{"compound": "BaZrSiO5", "space_group": "C2/c", "system": "point defect H_{i}×, 32-atom host supercell", "method": "r2SCAN+rVV10", "calculated widest gap near the Fermi level [eV]": 2.778, "calculated gap between filled and empty levels [eV]": 2.778}